{"compound": "PN₉S(011) surface", "space_group": "P2₁/c", "method": "r2SCAN+rVV10", "E_surf [J/m^2]": 0.11}
{"compound": "Fe₄CoSiB₂(114) surface", "space_group": "I4/mcm", "method": "r²SCAN", "E_surf [J/m^2]": 2.34}
{"compound": "Ni₅Ge₃(131) surface", "space_group": "C2/c", "system": "no spin", "method": "r²SCAN", "E_surf [J/m^2]": 1.47}
{"compound": "CaIn₂O₄(210) surface", "space_group": "Fd3̄m", "method": "r²SCAN", "remark": "may be polar", "E_surf [J/m^2]": 1.47}
{"compound": "BiScO4", "space_group": "P2/c", "system": "(110) surface", "method": "GGA-PBEsol", "remark": "may be polar", "E_surf [J/m^2]": 0.86}
{"compound": "M'-DyTaO₄(010) surface", "method": "r²SCAN", "E_surf [J/m^2]": 0.85}
{"compound": "CeAsS(211) surface", "space_group": "Pnma", "method": "r2SCAN+rVV10", "E_surf [J/m^2]": 0.83}
{"compound": "YAsTe₃(001) surface", "space_group": "P2₁/m", "method": "r2SCAN+rVV10", "E_surf [J/m^2]": 0.14}